Simulation summary

Compound	Symmetry	Case	Method	Result	measured
IrNb3	Pm-3n, cubic	-	r²SCAN	current spin polarization (I_maj − I_min)/(I_maj + I_min) 0.00 %; minimum plasma frequency over all directions 4.15 eV; free-carrier plasma frequency along the direction where it is highest 4.15 eV; resistivity–MFP product 13.9 10⁻¹⁶ Ω m²; best-axis resistivity scaling figure of merit ρ0 × λ 13.9 10⁻¹⁶ Ω m²; highest ρλ among the transport axes 13.9 10⁻¹⁶ Ω m²	-
SnLi2Se3	Cc, monoclinic	-	r2SCAN+rVV10	ΔE vs. competing phases -3 meV atom⁻¹; cohesive energy 3.41 eV per atom	-
Ba3In2O6	I4/mmm	-	r2SCAN+rVV10	largest longitudinal-mode acousto-optic figure of merit 2.64 10⁻¹⁵ s³/kg; highest value of the Brillouin figure n⁷p²/(ρv) 127 10⁻⁹ m² s/kg; pressure derivative of the average refractive index (dn/dP) -0.79 10⁻³ per GPa; largest stress-optical coefficient 3.33 per TPa	-
Pd5Ca4P5	Cmcm, orthorhombic	-	r2SCAN+rVV10	atomic volume 18.4 Å3/atom	-
Ti5Si4	P41212	-	r2SCAN, at 300 K with vibrations	V(300 K) from r2SCAN with phonon contributions 15.24 Å3/atom	-
Rh2O3(II)-type alumina	-	-	r²SCAN	E_form -3.21 eV per atom	Al2O3 (corundum, R-3c): formation enthalpy -1675 kJ/mol
SnCdCuAgS4(001)	I-4, tetragonal	-	r²SCAN	surface energy per unit area 0.46 J m⁻²	-
cubic perovskite CuLaO3	-	-	r2SCAN+U	E_form -2.25 eV per atom	-
orthorhombic MgSiN2	Pna21	-	strained cells' stresses (r2SCAN+rVV10)	longitudinal elastic stiffness given to AMSET 343 GPa	-
Rb2TeSe4(310)	C2/m, monoclinic	-	r2SCAN+rVV10	surface energy per unit area 0.34 J m⁻²	-
magnesium tetraphosphide (MgP4)	P21/c, monoclinic	-	r²SCAN	net magnetic moment μ 0.00 Bohr magnetons per atom	-
Ga5As3Se3	Pmm2, orthorhombic	-	r2SCAN+rVV10	atomic volume 23.6 Å3/atom	-
AuPd8Te2	C2/m, monoclinic	-	r2SCAN, from the optical spectrum	Drude plasma energy ħω_p 3.86 eV	-
PdBaAs	P-6m2, hexagonal	-	r²SCAN	atomic volume 26.2 Å3/atom	-
AuSn5As4	I4/mmm	-	r2SCAN+rVV10	net magnetic moment μ 0.00 Bohr magnetons per atom	-
BiCa2F	Cmcm, orthorhombic	temperature: 300	r²SCAN	phonon thermal conductivity along the c axis at 300 K from r2SCAN Boltzmann transport calculations 2.09 W/m-K	-